* YLuTa₂O₈ in P2, (010)-plane biaxial strain: +1.2%: HSE06@PBE calculated band gap 5.98 eV
* CoNiO₄, ultrathin sheet, uniaxial strain of +1% parallel to the shortest primitive vector: WC calculated band gap 0.00 eV
* Zr₂TaNbSi₄ in P2/m, +2% biaxial (100) strain at constant perpendicular cell length: r²SCAN calculated band gap 0.00 eV
* MoReS₂Te₂ in Imm2, (010)-plane biaxial strain: -1%: PBE calculated band gap 0.00 eV